DFT results

[rSCAN] chalcopyrite ZnGeAs2 (I-42d) (remark: doubtful: it includes the strain energy of another functional's geometry): energy of formation = -0.23 eV/atom; vs experiment: formation enthalpy = -73.2 kJ/mol, or -0.19 eV/atom
[HSE06 hybrid DFT] diarsenic trioxide, 2D sheet: computed band gap = 5.22 eV